Computed values

Sm₆PdCd₂ (space group P-62m); r2SCAN (remark: 4f moments left out; the magnetic order is undecided); magnetization M: 0.0 Bohr magnetons per atom
K₂AgSbCl₆ (space group P2₁/c); r2SCAN+rVV10; magnetization M: 0.0 Bohr magnetons per atom
NaLi₃Se₂ (space group P-4m2); HSE06; magnetization M: 0.0 Bohr magnetons per atom
NiIr2Zn (space group P4/mmm); r2SCAN (remark: the magnetic order is undecided); magnetization M: 0.4 Bohr magnetons per atom